DFT results

Calculations on trigonal CsAgZrF6 (P312) with r2SCAN yield an a of 6.153 angstrom and a c of 6.061 angstrom.